product complex of the gas-phase ligand exchange MoH2Cp2 + SiCl4 → MoHCp2Cl + SiHCl3, singlet
functional: ωB97M-V//ωB97X-D3(BJ)
remark: not checked against measurements
relative enthalpy at 298 K (vs. separated reactants): 4.3 kJ mol⁻¹

intermediate of the gas-phase ligand exchange Sc(Me-amd)3 + BH3 → ScH(Me-amd)2 + BH2N(C(CH3)(NCH3))(CH3), singlet, with both the old and the new bonds; Me-amd: N,N'-dimethylacetamidinate
functional: ωB97M-V//ωB97X-D3(BJ)
remark: not checked against measurements
relative enthalpy at 298 K (vs. separated reactants): -190.7 kJ mol⁻¹

product complex of the gas-phase protolysis Rh(Me-amd)(CO)2 + PH3 → Rh(PH2)(CO)2 + HMe-amd, singlet; HMe-amd: N,N'-dimethylacetamidine, Me-amd: N,N'-dimethylacetamidinate
functional: ωB97M-V//ωB97X-D3(BJ)
remark: not checked against measurements
relative enthalpy at 298 K (vs. separated reactants): -73.5 kJ mol⁻¹

reactant-side complex (gas-phase ligand exchange, RuF5 + GeH4 → RuHF4 + GeH3F), quartet
functional: ωB97M-V//ωB97X-D3(BJ)
remark: not checked against measurements
relative enthalpy at 298 K (vs. separated reactants): -73.1 kJ mol⁻¹

reactant complex of the protolysis reaction RuOF4 + CH3CH(CH3)OH → RuO(CH3CH(CH3)O)F3 + HF in the gas phase, singlet
functional: ωB97M-V//ωB97X-D3(BJ)
remark: not checked against measurements
relative enthalpy at 298 K (vs. separated reactants): -66.2 kJ mol⁻¹

product complex of the gas-phase ligand exchange SiH(CH3)2(N(CH3)2) + Al(CH3)3 → Si(CH3)3(N(CH3)2) + AlH(CH3)2, singlet
functional: r2SCAN-D4//ωB97X-D3(BJ)
remark: not checked against measurements
relative enthalpy at 298 K (vs. separated reactants): -111.1 kJ mol⁻¹

reactant complex of the gas-phase reaction Ru(cyclo[CHCHCHCHN])(EtCp) + Si(OH)3(Si(OH)3) → Ru(Si(OH)3)(EtCp) + Si(OH)3(cyclo[NCHCHCHCH]), singlet; second reactant: a molecular model of an oxygen vacancy, which is an Si-Si bond; surface modeled: silica
functional: ωB97M-V//ωB97X-D3(BJ)
remark: not checked against measurements
relative enthalpy at 298 K (vs. separated reactants): -57.5 kJ mol⁻¹

reactant complex of the gas-phase ligand exchange TiCpCl3 + Zn(C2H5)2 → Ti(C2H5)CpCl2 + Zn(C2H5)Cl, singlet
functional: r2SCAN-D4//ωB97X-D3(BJ)
remark: not checked against measurements
relative enthalpy at 298 K (vs. separated reactants): -27.0 kJ mol⁻¹